First-principles data

We ran HISS on As2 Mo1 Si2 Ta1 (#99) and found that its calculated band gap is 0.00 eV.